Computed values

Q: What does r2SCAN give for ZnMg6Ba2 (C2/m, #12)?
A: The elastic constant C46 is 1.8 GPa.

Task: estimate the r2SCAN result for InLaO3 (P21/m, #11).
Answer: elastic constant C46 9.0 GPa

Q: What does r2SCAN+rVV10 give for ZnTe (P63mc, #186)?
A: The elastic constant C11 is 88.2 GPa, the elastic constant C12 is 38.7 GPa, the elastic constant C13 is 29.2 GPa, the elastic constant C33 is 99.5 GPa and the elastic constant C44 is 21.4 GPa.

Task: estimate the r2SCAN+rVV10 result for Hg3Ta2SO4F10 (Fdd2, #43).
Answer: elastic constant C11 58.3 GPa, elastic constant C12 41.6 GPa, elastic constant C13 20.0 GPa, elastic constant C22 49.2 GPa, elastic constant C23 14.9 GPa and elastic constant C33 32.7 GPa

Task: estimate the r2SCAN result for AlPO4 (I-4, #82).
Answer: elastic constant C16 -3.0 GPa

Q: What does r2SCAN give for high-BaSi2O5?
A: The elastic constant C11 is 126 GPa, the elastic constant C12 is 22.8 GPa, the elastic constant C13 is 37.9 GPa, the elastic constant C22 is 87.0 GPa, the elastic constant C23 is 39.1 GPa and the elastic constant C33 is 104 GPa.

Q: What does r2SCAN+rVV10 give for CuSeO4·5H2O (P-1, #2)?
A: The elastic constant C45 is -0.4 GPa, the elastic constant C46 is -3.9 GPa and the elastic constant C56 is 1.6 GPa.

Task: estimate the r2SCAN result for V2Ni2Rh (C2/m).
Answer: elastic constant C44 142 GPa, elastic constant C55 89.7 GPa, elastic constant C66 111 GPa, elastic constant C15 28.0 GPa, elastic constant C25 4.7 GPa and elastic constant C35 -34.6 GPa

Task: estimate the r2SCAN+rVV10 result for TlRb3Cl6 (P21/c, #14).
Answer: elastic constant C44 9.8 GPa, elastic constant C55 9.4 GPa, elastic constant C66 8.1 GPa, elastic constant C15 -0.7 GPa, elastic constant C25 0.8 GPa and elastic constant C35 0.6 GPa

Task: estimate the r2SCAN+U result for Ti2MgO4 (P1, #1).
Answer: elastic constant C45 0.4 GPa, elastic constant C46 -0.1 GPa and elastic constant C56 -3.3 GPa

Task: estimate the r2SCAN result for Mn5B3 (I4/mcm, #140).
Answer: elastic constant C11 434 GPa, elastic constant C12 43.6 GPa, elastic constant C13 115 GPa, elastic constant C33 318 GPa, elastic constant C44 183 GPa and elastic constant C66 186 GPa

Q: What does r2SCAN give for TaHo3O7 (C2221, #20)?
A: The elastic constant C44 is 109 GPa, the elastic constant C55 is 102 GPa and the elastic constant C66 is 80.6 GPa.

Q: What does r2SCAN+rVV10 give for C25H27N3O4 (P1, #1)?
A: The elastic constant C24 is -2.4 GPa, the elastic constant C25 is 0.8 GPa, the elastic constant C26 is 1.2 GPa, the elastic constant C34 is -0.3 GPa, the elastic constant C35 is 2.9 GPa and the elastic constant C36 is 1.3 GPa.

Task: estimate the r2SCAN result for Co2Zr2Sc3 (C2/m, #12).
Answer: elastic constant C11 130 GPa, elastic constant C12 56.2 GPa, elastic constant C13 57.0 GPa, elastic constant C22 138 GPa, elastic constant C23 49.6 GPa and elastic constant C33 137 GPa

Q: What does r2SCAN give for PbCuAsO4 (P-1)?
A: The elastic constant C44 is 13.1 GPa, the elastic constant C55 is 24.9 GPa, the elastic constant C66 is 30.3 GPa, the elastic constant C14 is -2.9 GPa, the elastic constant C15 is 13.2 GPa and the elastic constant C16 is -4.6 GPa.

Task: estimate the r2SCAN result for La5ZnIn4 (P4/mmm).
Answer: elastic constant C11 67.7 GPa, elastic constant C12 35.3 GPa, elastic constant C13 43.9 GPa, elastic constant C33 63.1 GPa, elastic constant C44 37.5 GPa and elastic constant C66 37.7 GPa